Compound; Space group; Theory; Magnetic moment [μB per atom]
BiAlSe2; I4/mcm; DFT-r2SCAN; 0.00
K11In(PO4)4; P1; r2SCAN+rVV10; 0.00
trigonal ScMgCaN₂; P3m1, no. 156; DFT-r2SCAN; 0.00
rhombohedral Pt₂ZnTe₂; R3̄m, no. 166; r2SCAN+D4; 0.00
Y2ZrNb2B10; P6mm; DFT-r2SCAN; 0.00
VF2; Pmmn; r2SCAN+U+rVV10; 0.00
Ta3Si2; P4/mbm; r2SCAN+rVV10; 0.00
tetragonal Nb₂FeNaO₆; P4₂/nmc, no. 137; DFT-r2SCAN; 0.35
trigonal Ca₂NaN; P3̄m1, no. 164; r2SCAN+rVV10; 0.00
cubic IrRe₃W₄; Im3̄m, no. 229; r2SCANh; 0.28
orthorhombic HfSc₂LiO₂N₂; Pmmm, no. 47; DFT-r2SCAN; 0.00
monoclinic Sn₃Ca₂O₈; C2/m, no. 12; DFT-r2SCAN; 0.00